Crystal & Symmetry & System & Method & Remark & Result \\
\hline
nitrogen-on-oxygen substitutional defect in amorphous indium-gallium-zinc oxide (In:Ga:Zn molar ratio of 2:1:3) & - & at an O site originally bonded to Zn at 1.85 Å, Zn at 2.10 Å, In at 2.15 Å & r2SCAN meta-GGA & a learned potential made the glass; not checked against measurements, and a related check on crystals missed; a single hole may be bound too weakly; one site in one model & donor level (+/0) below E$_c$ 0.27 eV; acceptor level (0/-) below E$_c$ 0.47 eV; donor level (+/0) above E$_v$ 0.66 eV; acceptor level (0/-) above E$_v$ 0.46 eV \\
bixbyite In$_2$O$_3$ & Ia$\bar{3}$ & interstitial B atom, charge +3, no free-carrier scattering, 1e20 defects/cm³ & PBEsol (partly with r²SCAN force constants) + T-matrix and Boltzmann transport & the same calculation in r2SCAN missed its lab check on dopants that give free carriers; the defect's scattering is probably a little low & lattice thermal conductivity κ$_L$ at 300 K for a boundary mean free path of 20 nm 2.91 W m⁻¹ K⁻¹; lattice thermal conductivity κ$_L$ at 300 K for a boundary mean free path of 100 nm 4.39 W m⁻¹ K⁻¹; lattice thermal conductivity κ$_L$ at 300 K for a boundary mean free path of 1000 nm 7.10 W m⁻¹ K⁻¹ \\
MoCp adsorbed on Si-terminated Mo3Si(110) & - & - & optB88-vdW//rev-vdW-DF2 & the same calculation in rev-vdW-DF2 missed its lab check & energy of formation from Mo(s), CH$_4$(g) and H$_2$(g) 4.24 eV \\
Ge & Fd-3m & in tension along [100], other stresses relaxed & r2SCAN meta-GGA & - & true axial stress σ$_t$ under 15% tensile strain 14.0 GPa; true axial stress σ$_t$ under 17.5% tensile strain 15.4 GPa; true axial stress σ$_t$ under 20% tensile strain 16.5 GPa; true axial stress σ$_t$ under 22.5% tensile strain 17.4 GPa; true axial stress σ$_t$ under 25% tensile strain 18.1 GPa; true axial stress σ$_t$ under 27.5% tensile strain 18.0 GPa \\